C (Fd-3m, cubic), defect pair of a substitutional B dopant and the C self-interstitial (B_C–C_i), charge state 0, total spin 1/2, point group approx. Cs | HSE06 | sum of B atomic spin populations 0.01 electrons | sum of C atomic spin populations 0.99 electrons
h-BN (P63/mmc, hexagonal), defect pair of Be substituting for B and Si substituting for B (Be_B–Si_B), charge state +1, total spin S = 1/2, near-C1 symmetry, experimental lattice constants | DD-PBE0 on HSE06 geometries | sum of B atomic spin populations -0.06 electrons | sum of Be atomic spin populations 0.00 electrons | sum of N atomic spin populations 1.06 electrons | sum of Si atomic spin populations 0.00 electrons